Calculated properties

Q: What does binary-encounter-Bethe (BEB) theory on Hartree-Fock orbitals with an ωB97M-V threshold give for gaseous GaH2(NMe2) (name: (dimethylamido)dihydridogallium) (remark: not checked against measurements)?
A: The k_ion (Maxwellian electrons, kBT = 2 eV) is 4.1e-16 m³/s, the k_ion (Maxwellian electrons, kBT = 3 eV) is 2.8e-15 m³/s, the k_ion (Maxwellian electrons, kBT = 5 eV) is 1.6e-14 m³/s and the k_ion (Maxwellian electrons, kBT = 10 eV) is 8.1e-14 m³/s.

Q: What does binary-encounter-Bethe (BEB) theory on Hartree-Fock orbitals with an ωB97M-V threshold give for gaseous CH3F (name: fluoromethane) (remark: not checked against measurements)?
A: The k_ion (Maxwellian electrons, kBT = 2 eV) is 2.5e-17 m³/s, the k_ion (Maxwellian electrons, kBT = 3 eV) is 3.1e-16 m³/s, the k_ion (Maxwellian electrons, kBT = 5 eV) is 2.9e-15 m³/s and the k_ion (Maxwellian electrons, kBT = 10 eV) is 2e-14 m³/s.

Q: What does binary-encounter-Bethe (BEB) theory on Hartree-Fock orbitals with an ωB97M-V threshold give for gaseous ReO2F3 (name: trifluorodioxorhenium) (remark: not checked against measurements; Hartree-Fock's electronic state may differ from DFT's)?
A: The k_ion (Maxwellian electrons, kBT = 2 eV) is 1.5e-17 m³/s, the k_ion (Maxwellian electrons, kBT = 3 eV) is 2.6e-16 m³/s, the k_ion (Maxwellian electrons, kBT = 5 eV) is 3.4e-15 m³/s and the k_ion (Maxwellian electrons, kBT = 10 eV) is 3e-14 m³/s.

Q: What does binary-encounter-Bethe (BEB) theory on Hartree-Fock orbitals with an ωB97M-V threshold give for gaseous CHF2OCH3 (name: difluoromethyl methyl ether) (remark: not checked against measurements)?
A: The k_ion (Maxwellian electrons, kBT = 2 eV) is 3.8e-17 m³/s, the k_ion (Maxwellian electrons, kBT = 3 eV) is 4.7e-16 m³/s, the k_ion (Maxwellian electrons, kBT = 5 eV) is 4.5e-15 m³/s and the k_ion (Maxwellian electrons, kBT = 10 eV) is 3.4e-14 m³/s.